[DD-PBE0 on HSE06 geometries] alpha-quartz germania in No. 152, pair made of fluorine incorporated on the oxygen sublattice and fluorine incorporated on the oxygen sublattice, charge +1, spin 1/2, about C1 symmetry, nucleus: Ge with 3 O at 1.73 to 2.08 Å, part of the defect and with the most spin (remark: this charge is never the stable one): quadrupole coupling eQVzz/h of ⁷³Ge = -89.2 MHz, net spin on the atom (in its Voronoi cell) = 0.533 electrons